| compound | space group | method | result |
|---|---|---|---|
| ZnGeN2 (zinc germanium dinitride) | P-6m2, No. 187 | LDA (VWN) | electronic density of states near the Fermi level (within about 0.2 eV) 0.408 states/eV per atom |
| Ca2GeLi | F-43m, No. 216 | PET-OMAD-S (machine-learned potential) | lowest ω_opt(Γ) (< 0 if imaginary) 104.4 cm^-1 |
| CdSe2Zn | P-4m2, No. 115 | PET-OMAD-S+D3(BJ) (machine-learned potential) | heat of formation -0.53 eV/atom |
| Cl2LiNaO8 | Amm2, No. 38 | DFT (PBE) | length of lattice vector b 6.810 Å; crystallographic density D_x 2.309 g/cm^3; mean NN distance 1.595 Å; shortest Li–neighbor distance in the first coordination shell 2.213 Å |